With r2SCAN+rVV10, we obtain for the reaction Hf(NMe2)4 → Hf(NMe2)3* + NMe2* (Hf(NMe2)4 = tetrakis(dimethylamido)hafnium) on amorphous Ta$_2$O$_5$ surface with an OH density of 4.7 nm⁻² (in-plane cell area 1.27 nm²) (remark: crowded by its periodic images; one patch of a glass that a learned potential made; the slab has a lower form) a q$_{Bader}$ of the reacting Ta atom at the transition state of 2.98 e, a q$_{Bader}$ of the reacting O atom at the transition state of -1.29 e, a q$_{Bader}$ of the reacting Hf atom at the transition state of 2.43 e and a q$_{Bader}$ of the reacting N atom at the transition state of -1.25 e.